Computed values

TASK on r²SCAN geometries predicts that heavily doped GaAs (F-43m) with 3.12% substitution of Ga by Zr ([Zr] = 6.9×10²⁰ cm⁻³) (neutral dopants in a periodic supercell, undoped r2SCAN lattice parameters, without SOC) (remark: not checked against measurements) has a calculated mean energy of the majority-spin Zr d level in the gap above the valence band edge of 1.42 eV, a calculated bottom of the Zr d level in the majority-spin channel within the bandgap, relative to the valence band maximum of 1.34 eV, a calculated majority-spin Zr d gap-level top, E − E_VBM of 1.53 eV, a percent occupancy of the majority-spin Zr d level in the forbidden gap of 50 % and a zirconium share of the majority-spin Zr d band in the band gap of 70 %.